Calculated properties

According to LDA, Sb2Sn3 (Pn-3m) (remark: doubtful: the k-mesh, or the interpolation on it, may be too coarse) has a DOS within ~0.2 eV of E_F of 0.293 states/eV per atom.

At the PBEsol level, C2TaV (P4/mmm) shows a DOS within ~0.2 eV of E_F of 0.506 states/eV per atom and an average v_F of 5.170 10⁵ m/s.